Calculated properties

CuZnAl4 (I422) was studied in PBE+D3(BJ), where its calculated band-gap energy equals 0.00 eV.

Within PBEsol+D3(BJ), the (110) surface of zinc-blende BP (F-43m) (11.3 Å film) (remark: doubtful: the gap is so narrow that the bands may be crossed or inverted) is found to have a calculated band-gap energy of 0.11 eV. Experiment gives bulk BP (F-43m) a band gap of 2.0 eV (298 K).

Within GGA-PBEsol, rhombohedral Li6AgZn(10-10) surface (R-3m) (3.9 Å slab) is found to have a calculated band-gap energy of 0.00 eV.

tetragonal ordered TlInI0.75Cl0.25Br (I4mm) was studied in GGA-PBE, where its calculated band-gap energy equals 1.58 eV.

Within HSE06, orthorhombic Sc4AlInN6(010) surface (Cmmm) (20.2 Å slab) is found to have a calculated band-gap energy of 1.51 eV.

KCl(110) surface (13.3 Å slab) was studied in BLYP, where its calculated band-gap energy equals 4.35 eV. In experiments on bulk KCl (Fm-3m), the band gap is 8.69 eV (ambient conditions).

Within r²SCAN, orthorhombic ordered LiLaIn5.5Ga0.5 (Fmm2) is found to have a calculated band-gap energy of 0.00 eV.

Within HSEsol, tetragonal LiPbN (P4_2/mmc) is found to have a calculated band-gap energy of 0.00 eV.

orthorhombic Ru2CoNi (Pmmm) was studied in r²SCAN, where its calculated band-gap energy equals 0.00 eV.

Within PBE+D3, trigonal InGaAlP3(11-20) surface (P3m1) (4.0 Å slab) is found to have a calculated band-gap energy of 1.98 eV.

A (111)-oriented film of CaCl2 (around 8 Å in thickness) was studied in HSE06@PBE, where its calculated band-gap energy equals 6.57 eV.

Within LDA, monoclinic Pd2HgCoO4(100) surface (C2/m) (11.8 Å slab) is found to have a calculated band-gap energy of 0.00 eV.

Within PBE+D3(BJ), a two-dimensional (2D) nanosheet of monoclinic BiSbSeTe2 (Pm) (1 monolayer) is found to have a calculated band-gap energy of 0.60 eV.

A sheet of Ga2TeSe was studied in HSE06@PBE, where its calculated band-gap energy equals 1.84 eV.

monoclinic ordered Ga0.75Al0.25P0.25As0.75(010) surface (Cm) (6.0 Å slab) was studied in HSE06@PBE, where its calculated band-gap energy equals 0.94 eV.

Within GW (G0W0@PBE), diamond (C) is found to have a calculated band-gap energy of 5.46 eV. Experimentally, it has a band gap of 5.45 eV (diamond, 298 K).

2H-AlP(11-20) surface (11.7 Å slab) was studied in PBE0@PBE, where its calculated band-gap energy equals 3.25 eV. Measurements on bulk AlP (zincblende, F-43m) find a band gap of 2.52 eV (300 K, indirect).

The (11-20) surface of GaAl4PSb4 (R3m) (4.3 Å film) was studied in GGA-PBEsol, where its calculated band-gap energy equals 1.45 eV.

Within HSE06@PBE, a sheet of SnGeS2 (Pmc21) (2 layers) is found to have a calculated band-gap energy of 1.74 eV.

Within SCAN, a sheet of Al3Se2S is found to have a calculated band-gap energy of 2.29 eV.

Within PBE+D3, a sheet of BiSbTe3 (R3m) (3 layers) is found to have a calculated band-gap energy of 0.32 eV.

Within GGA-PBEsol, a (0001)-oriented film of Pt2Rh (approx. thickness: 14 Å, orientation: {111} (parent cubic basis)) is found to have a calculated band-gap energy of 0.00 eV.

Within HSE06, the (110) surface of Pb4TeSSe2 (P4mm) (15.4 Å film) is found to have a calculated band-gap energy of 0.87 eV.

Within r²SCAN, MgPbSeTe (R3m) is found to have a calculated band-gap energy of 0.85 eV.